* clean NiSi(010) surface (indexed in Pnma with b as the shortest axis), surface Ni atom (bonded to H and 4 Si, and to Al of the adsorbate; 0.2 Å above the adsorbate-free surface's top heavy atom) beside reacted AlMe3 (split into C2H6Al (on Ni and Si) and CH3 (on Si)), coverage 0.89 per nm²: RPBE ΔSCF on r²SCAN+rVV10 geometries (remark: its lab check passed, but had no case like this; the thin slab distorts; the surface is metastable, as it has a lower form; other products may be lower) ΔBE(Ni 2p3/2) vs. the substrate peak -0.39 eV